tantalum niobium germanide (Ta₂NbGe₆) (C222), Si dopant on a Ge site (next to 5 Ge, 3 Nb and 2 Ta), doped with 4.17% silicon
functional: r2SCAN
density of states within about 0.4 eV of the Fermi level: 0.315 states/eV per atom

bismuth tantalum selenide (BiTaSe₄) (P6̄m2), biaxially strained by -1.5% in the (0001) plane
functional: rev-vdW-DF2
density of states within about 0.4 eV of the Fermi level: 0.655 states/eV per atom

Pt2NiCuAl4 (C2), Zn substituting for Pt (next to 8 Al, 2 Cu, 1 Ni and 3 Pt), 1 in 8
functional: r²SCAN+SOC
density of states within about 0.4 eV of the Fermi level: 0.279 states/eV per atom

Ge3C (P-3m1), As substituting for Ge (next to 4 Ge), 1 in 24
functional: GFN1-xTB (tight binding)
density of states within about 0.4 eV of the Fermi level: 0.135 states/eV per atom

SnGe2 (P3m1), neutral F interstitial, 24-atom cell
functional: optB86b-vdW
density of states within about 0.4 eV of the Fermi level: 0.147 states/eV per atom

zirconium tantalum niobium nitride (ZrTaNb₂N₄) (P3m1), biaxially strained by -2.4% in the (0001) plane
functional: LAK
density of states within about 0.4 eV of the Fermi level: 0.225 states/eV per atom

Sr2MgReO6 (Fm-3m)
functional: PBE
remark: doubtful
density of states within about 0.4 eV of the Fermi level: 0.321 states/eV per atom
spin polarisation near the Fermi level: 58.68 %

intermetallic LaPt₅ (P6/mmm)
functional: PBEsol
density of states within about 0.4 eV of the Fermi level: 0.655 states/eV per atom

intermetallic MnNi₃Al₂ (P4/mmm)
functional: PBEsol
density of states within about 0.4 eV of the Fermi level: 0.568 states/eV per atom
spin polarisation near the Fermi level: -19.27 %
largest spin moment on one atom: 3.351 μB

CHf₂N₃Zr₂ (R3m), O dopant on a N site (next to 3 Hf and 3 Zr), doped with 16.7% oxygen
functional: PBEsol
density of states within about 0.4 eV of the Fermi level: 0.315 states/eV per atom

C15 Co₂Ti
functional: rSCAN
density of states within about 0.4 eV of the Fermi level: 1.298 states/eV per atom

NbWS4 (R3m), Sb substituting for Nb, 1 in 4
functional: PBE+D3(BJ)
density of states within about 0.4 eV of the Fermi level: 0.244 states/eV per atom

Ge₅Sn₇ (Cm), As dopant on a Sn site (site 2 of 7), doped with 7.14% arsenic
functional: r2SCAN
density of states within about 0.4 eV of the Fermi level: 0.185 states/eV per atom

AlB2-type B₂Ta (P6/mmm), neutral interstitial N, (0001)-oriented, in-plane biaxial strain of +0.75%, supercell size 24 atoms
functional: r2SCAN
density of states within about 0.4 eV of the Fermi level: 0.279 states/eV per atom

Cu3Au-type Au₃Pd, neutral Pd on the Au site, supercell of 32 atoms
functional: PBEsol
remark: doubtful
density of states within about 0.4 eV of the Fermi level: 0.417 states/eV per atom

intermetallic Ti₃Mo₃Ga₄ (Amm2), Si dopant on a Ga site (site 3 of 3), doped with 25% silicon
functional: LAK
density of states within about 0.4 eV of the Fermi level: 0.370 states/eV per atom

ordered Zn₀.₅Cd₀.₅O (P4/mmm)
functional: rSCAN
density of states within about 0.4 eV of the Fermi level: 0.023 states/eV per atom

hafnium zirconium tin telluride (HfZrSn₂Te₈), free-standing 2D crystal
functional: PBEsol
density of states within about 0.4 eV of the Fermi level: 0.398 states/eV per atom

barium sodium osmium oxide (Ba₂NaOsO₆) (Fm3̄m), Zr dopant on a Ba site, substitution level 1/8
functional: PBE
remark: doubtful
density of states within about 0.4 eV of the Fermi level: 0.405 states/eV per atom
spin polarisation near the Fermi level: 67.14 %
net spin moment of the cell: 5.988 μB
largest spin moment on one atom: 0.761 μB

CsCl-type RhY, neutral Y monovacancy, supercell of 32 atoms
functional: r2SCAN
density of states within about 0.4 eV of the Fermi level: 0.423 states/eV per atom

ordered Zr₀.₇₅Ti₀.₂₅N (P4/mmm), Hf dopant on a Zr site (site 1 of 2), +0.75% biaxial strain in the (001) plane, 1/12 doping
functional: PW91
density of states within about 0.4 eV of the Fermi level: 0.387 states/eV per atom

Hf₂SSe₂Te (P3m1)
functional: rVV10
remark: doubtful
density of states within about 0.4 eV of the Fermi level: 0.156 states/eV per atom

MoS₃SeTi (P3m1), As dopant on a S site (site 3 of 3), substitution level 1/12
functional: GFN1-xTB (tight binding)
remark: doubtful: it relaxed to a cell whose proportions differ from the given one's by over 8%
density of states within about 0.4 eV of the Fermi level: 0.394 states/eV per atom

tantalum vanadium carbide (TaVC₂) (R3̄m), Ti dopant on a Ta site, substitution level 1/7
functional: r2SCAN
density of states within about 0.4 eV of the Fermi level: 0.404 states/eV per atom